Calculated properties

When a C atom (in a molecule with no bond to the surface; bonded to 3 H and C) of intact adsorbed butanal on a-SiO<sub>2</sub> with OH coverage of 4.1 nm⁻² (coverage 0.69 per nm²) is calculated with PBEsol ΔSCF on r2SCAN+rVV10 geometries (remark: not checked against measurements; one small patch, and a learned potential made the glass; the surface is metastable, as it has a lower form; at best metastable, as a reacted form is lower), the core-level C 1s binding-energy shift (relative to C bonded to 3 H and C in gaseous butanal) is -0.93 eV. We ran HSE06 ΔSCF on r2SCAN geometries on a complex of an interstitial C atom and Ga on a lattice site (C<sub>i</sub>–Ga<sub>Si</sub>) in elemental silicon-I (charge -1, atom: C with 3 Si at 1.75 to 1.81 Å, part of the defect) (remark: such values missed their lab check; one k-point can split like atoms by about 0.3 eV) and found that its C 1s binding energy minus that of carbon substituting for silicon in charge state 0 is -3.01 eV. We ran r2SCAN ΔSCF on r2SCAN+rVV10 geometries on a C atom (in C13H17Hf; bonded to 3 H and Hf) of the adsorbed product of the step O-H* + Hf(MeCp)2Me(OMe) → O-Hf(MeCp)2Me* + MeOH on hydroxylated monoclinic HfO<sub>2</sub>(-111) surface (2.3 terminal OH/nm², 2.3 bridging OH/nm²) (coverage 0.76 per nm²) (remark: not checked against measurements; the product may have lower forms) and found that its core-level C 1s binding-energy shift (relative to C bonded to 3 H and Hf in gaseous Hf(MeCp)2Me(OMe)) is -0.11 eV, its initial-state part of the C 1s shift (relative to C bonded to 3 H and Hf in gaseous Hf(MeCp)2Me(OMe)) is 1.06 eV and its final-state (screening) part of the C 1s shift (relative to C bonded to 3 H and Hf in gaseous Hf(MeCp)2Me(OMe)) is -1.17 eV. We ran RPBE ΔSCF on r2SCAN+rVV10 geometries on a C atom (bonded to H and 2 C, and to W of the surface; C-C 1.43 to 1.47 Å, C-surface W 2.20 Å; one of 3 alike) of intact adsorbed benzene on uncovered (110) face of tungsten (coverage 0.88 per nm²) (remark: not checked against measurements) and found that its core-level C 1s binding-energy shift (relative to C bonded to H and 2 C in gaseous C6H6, after adding the adsorbate-free surface's work function) is -1.68 eV. We ran HSE06 ΔSCF on an added C atom (bonded to 1 O at 1.36 Å, 1 C at 1.45 Å and 1 Si at 1.95 Å; 0.4 Å into the amorphous SiO2 from the interface at the C face (000-1) of 4H-SiC) at interstitial C (charge -1; spin moment 1 μB; 0.4 Å into the amorphous SiO2 from the interface at the C face (000-1) of 4H-SiC) in a stack of 4H-SiC/SiO<sub>2</sub> heterostructure formed on the polar faces (model no. 3) (remark: atoms' shifts narrowly missed their lab check; one small model of the interface; the mean of any spin-split line; a lower structure may be missing; includes this model's interface dipole) and found that its shift in the carbon 1s core-electron binding energy from its mean inside the pristine 4H-SiC is 1.55 eV. When a C atom (in C5CrO5; bonded to O and Cr; one of 3 alike) of reacted Cr(CO)6 (split into C5CrO5 (on Ru) and CO (on Ru)) on Ru(0001) with a quarter monolayer of atomic oxygen adsorbed at hcp hollows in a (2×2) arrangement (coverage 0.99 per nm²) is calculated with RPBE ΔSCF on r2SCAN+rVV10 geometries (remark: not checked against measurements; other products may be lower), the C 1s BE shift (adsorbate-free surface WF added, ref. C bound to O and Cr in Cr(CO)<sub>6</sub> gas) is -2.58 eV. When a C atom (in C2H5S; bonded to 3 H and C) of reacted EtSH (split into C2H5S (on Zn) and H (on O)) on hydroxylated wurtzite ZnO(0001), with 5.6 bridging OH per nm² (coverage 0.92 per nm²) is calculated with HSE06 ΔSCF on r2SCAN+rVV10 geometries (remark: not checked against measurements; the slab has an unscreened polarization field; other products may be lower), the shift in carbon 1s binding energy from that of C bonded to 3 H and C in ethyl mercaptan vapor is -2.32 eV. We ran HSE06 ΔSCF on r2SCAN geometries on a complex of Si-site C and Si-site Al (C<sub>Si</sub>–Al<sub>Si</sub>) in beta-trisilicon tetranitride (charge -1, atom: C with 4 N at 1.45 to 1.58 Å, part of the defect) (remark: such values missed their lab check) and found that its C 1s binding energy minus that of carbon substituting for silicon in charge state 0 is -0.66 eV. When a C atom (in C2H5Al; bonded to 3 H and C) of reacted AlEt3 (split into C2H5Al (on O) and 2 × C2H5 (on Al)) on clean α-Al<sub>2</sub>O<sub>3</sub>(0001) surface (coverage 0.73 per nm²) is calculated with PBEsol ΔSCF on r2SCAN+rVV10 geometries (remark: not checked against measurements; other products may be lower), the ΔE<sub>B</sub>(C 1s) relative to C bound to 3 H and C in the free Al(C2H5)3 molecule is -1.42 eV. When a C atom (bonded to 4 C) of intact adsorbed tBuCOOH on clean TiN(100) slab (coverage 0.86 per nm²) is calculated with PBEsol ΔSCF on r2SCAN+rVV10 geometries (remark: not checked against measurements; at best metastable, as a reacted form is lower; the hole is probably overscreened in this small cell), the core-level C 1s binding-energy shift (relative to C bonded to 4 C in gaseous tBuCOOH, after adding the adsorbate-free surface's work function) is -2.32 eV. We ran RPBE ΔSCF on r2SCAN+rVV10 geometries on a C atom (in CH2F; bonded to 2 H and F, and to Si of the surface) of reacted CH2F2 (split into CH2F (on Si) and F (on Si)) on bare, unpassivated NiSi(010) (space group No. 62, Pnma setting, b shortest) (coverage 0.89 per nm²) (remark: not checked against measurements; the thin slab distorts; the surface is metastable, as it has a lower form; other products may be lower) and found that its C 1s XPS chemical shift vs. C bonded to 2 H and 2 F in CH<sub>2</sub>F<sub>2</sub> vapor with the adsorbate-free surface's work function added is -6.14 eV. When a C atom (in C2H5Zn; bonded to 2 H, C and Zn) of reacted ZnEt2 (split into C2H5Zn (on Mo) and C2H5 (on Mo)) on O(2×1)/Mo(110) with threefold-hollow adsorption at θ_O = 0.5 (coverage 0.89 per nm²) is calculated with PBEsol ΔSCF on r2SCAN+rVV10 geometries (remark: not checked against measurements; other products may be lower), the core-level C 1s binding-energy shift (relative to C bonded to 2 H, C and Zn in gaseous ZnEt2, after adding the adsorbate-free surface's work function) is -1.16 eV.